Simulation summary

Formula	Symmetry	Method	Remark	Result
half-Heusler TiPdSn	-	hybrid DFT (HSE06)	-	theoretical band gap 0.7 eV
platinum diphosphide	Pnnm	DFT (r2SCAN)	-	distance to the next valence band 1.10 eV
Sc2Zr	Cmcm	DFT (r2SCAN)	-	mean Bader charge (Sc) 0.97 e; mean Bader charge (Zr) -1.94 e
Y3Rh4Zn	P4/mmm	DFT (r2SCAN)	-	mean Bader basin volume (Y) 14.1 Å³; mean Bader basin volume (Rh) 22.6 Å³; mean Bader basin volume (Zn) 12.8 Å³
CsHPO3F	P-1	DFT (r2SCAN)	-	volume 16 Å³/atom
Sr2AlUS6 (strontium aluminum uranium sulfide)	P21/c	r²SCAN shifted to the HSE06 gap	-	theoretical onset above band gap 0.59 eV; onset of direct absorption at 10 per μm 3.12 eV; direct absorption at 589 nm 0.00 per μm; efficiency of an ideal solar cell 0.5 μm thick by direct absorption 4.9 %
Ni6RhIr intermetallic	P-6m2	DFT (r2SCAN)	-	volume 12 Å³/atom
Ti2Ru intermetallic	Cmcm	DFT (r2SCAN)	-	mean interband ε2 from 800 to 2500 nm 35
IrPtGa2	P4/mmm	DFT (r2SCAN)	-	mean Bader basin volume (Ir) 18.2 Å³; mean Bader basin volume (Pt) 18.2 Å³; mean Bader basin volume (Ga) 10.4 Å³
CsK2Ag2Cl7 (cesium potassium silver chloride)	I4/mmm	r²SCAN+rVV10	-	volume 27 Å³/atom
SrAg4Bi2	R-3m	DFT (r2SCAN)	-	wavelength (dip in reflectance) 440 nm; reflectance (dip in reflectance) 46 %
CeZrV2O6 (cerium zirconium vanadium oxide)	R3	r²SCAN+U	-	formation energy -3.1 eV/atom
K3PuO4(OH)2·2H2O	P21/c	DFT (r2SCAN)	-	shear modulus 16.2 GPa; Young's modulus 41.9 GPa; Poisson ratio 0.30; density 3.79 g/cm³; hydrostatic bulk modulus 33.7 GPa; universal anisotropy index 0.26
Ni3CoF8	C222	r²SCAN+U	-	distance to the next valence band of its spin 0.00 eV; distance to the valence top of the other spin 0.69 eV
Sr2PaO4 (strontium protactinium oxide)	Pbam	DFT (r2SCAN)	-	field gradient Vzz (Sr) -4.73 ×10²¹ V/m²; field gradient's asymmetry (Sr) 0.83; quadrupole coupling size (Sr) 34.9 MHz; highest NQR line (Sr) 5.47 MHz
CaAg4P2 (calcium silver phosphide)	R-3m	hybrid DFT (HSE06)	-	theoretical band gap 0.0 eV
mawbyite (PbFe2(AsO4)2(OH)2)	-	r²SCAN+U	-	mean Bader charge (Pb) 1.54 e; mean Bader charge (Fe) 2.00 e; mean Bader charge (H) 0.63 e; mean Bader charge (As) 2.81 e; mean Bader charge (O) -1.24 e
Ca2Cu7Ga3	P2/m	DFT (r2SCAN)	-	field gradient Vzz (Ca) 2.21 ×10²¹ V/m²; field gradient's asymmetry (Ca) 0.21; quadrupole coupling size (Ca) 2.18 MHz; highest NQR line (Ca) 0.464 MHz
Pt3AgZn6	P21/m	DFT (r2SCAN)	-	states at Fermi level with spin-orbit coupling 0.29 per eV per atom
SnCl2·2H2O	P21/c	r²SCAN+rVV10	-	distance to the next valence band 0.00 eV
YPtGa4 intermetallic	P-1	DFT (r2SCAN)	-	electrons per atom (filled shells, Y 4d) 2.2; band centre from the Fermi level (filled shells, Y 4d) -2.83 eV; electrons per atom (filled shells, Pt 5d) 8.9; band centre from the Fermi level (filled shells, Pt 5d) -4.01 eV; electrons per atom (filled shells, Ga 4s) 1.1; band centre from the Fermi level (filled shells, Ga 4s) -6.87 eV
Mg2ZrFe9 intermetallic	R-3m	DFT (r2SCAN)	-	electrons per atom (filled shells, Zr 4d) 3.1; band centre from the Fermi level (filled shells, Zr 4d) -2.40 eV; electrons per atom (filled shells, Fe 3d) 6.8; band centre from the Fermi level (filled shells, Fe 3d) -2.43 eV
Pt2InGa intermetallic	Pmmn	DFT (r2SCAN)	elastically unstable	density 13 g/cm³
Er5S7 (erbium sulfide)	C2/m	DFT (r2SCAN)	-	resistivity times mean free path along worst axis 293 ×10⁻¹⁶ Ω m²
Hf4RhIr3 intermetallic	I4/mmm	DFT (r2SCAN)	-	interband ε2 (0.5 eV) 106; interband ε2 (0.75 eV) 59; interband ε2 (1 eV) 31; interband ε2 (1.25 eV) 17; interband ε2 (1.5 eV) 15; interband ε2 (2 eV) 12
ScPtGe (scandium platinum germanide)	Pnma	DFT (r2SCAN)	-	bulk modulus 148 GPa
LaY2Bi3 intermetallic	P-3m1	r²SCAN+rVV10	-	bulk modulus 58 GPa
PtGaS	P21	DFT (r2SCAN)	-	bulk over shear modulus 1.93; longitudinal sound speed 4.75 km/s; transverse sound speed 2.63 km/s; mean sound speed 2.93 km/s; Debye temperature 337 K; minimum lattice thermal conductivity 0.83 W/(m K)
MnAgGa2 intermetallic	P4/mmm	DFT (r2SCAN)	-	elastic constant (C11) 165 GPa; elastic constant (C12) 44.3 GPa; elastic constant (C13) 62.2 GPa; elastic constant (C33) 125 GPa; elastic constant (C44) 22.1 GPa; elastic constant (C66) 50.7 GPa
BaMg2RhGa intermetallic	P4/mmm	DFT (r2SCAN)	-	formation energy -0.4 eV/atom
La2Ir5Cu5 intermetallic	Pmmm	DFT (r2SCAN)	-	electrons per atom (filled shells, La 5d) 2.2; band centre from the Fermi level (filled shells, La 5d) -3.16 eV; electrons per atom (filled shells, La 4f) 0.2; band centre from the Fermi level (filled shells, La 4f) -1.99 eV; electrons per atom (filled shells, Ir 5d) 8.1; band centre from the Fermi level (filled shells, Ir 5d) -2.81 eV
SrPt2InSb	P21/m	DFT (r2SCAN)	-	resistivity times mean free path along worst axis 21.5 ×10⁻¹⁶ Ω m²